r2SCAN+DMFT at 600 K, paramagnetic predicts that Sc₄TaN₅ in I4/m (double counting: following, bands: r2scan, kelvin: 600) has a paramagnet's gap by DMFT of 0.0 eV, a mass enhancement by DMFT of 1.03, an electronic heat capacity coefficient γ by DMFT, per formula unit of 4.9 mJ/(mol K²), a lasting local moment by DMFT of 0.07 μB and an instantaneous local moment by DMFT of 1.497 μB. r2SCAN+DMFT at 600 K with a fixed double counting, paramagnetic predicts that LaNiAs2 in P4/nmm (double counting: fixed, bands: r2scan, kelvin: 600) has a paramagnet's gap by DMFT of 0.0 eV, a mass enhancement by DMFT of 1.27, an electronic heat capacity coefficient γ by DMFT, per formula unit of 9.1 mJ/(mol K²), a paramagnet's largest lasting local moment along one axis by DMFT of 0.12 μB and a largest instantaneous local moment along one axis by DMFT of 1.00 μB. r2SCAN+DMFT at 600 K with a fixed double counting, paramagnetic gives LuNiC2 in Amm2 a paramagnet's gap by DMFT of 0.0 eV, a mass enhancement by DMFT of 1.07, an electronic heat capacity coefficient γ by DMFT, per formula unit of 2.3 mJ/(mol K²), a largest instantaneous local moment along one axis by DMFT of 1.04 μB and a paramagnet's largest lasting local moment along one axis by DMFT of 0.01 μB. r2SCAN+DMFT at 600 K with a fixed double counting, paramagnetic predicts that Mn₂PdB in Cmcm (double counting: fixed, bands: r2scan, kelvin: 600) has a paramagnet's gap by DMFT of 0.0 eV, a paramagnet's largest lasting local moment along one axis by DMFT of 1.10 μB and a largest instantaneous local moment along one axis by DMFT of 2.28 μB.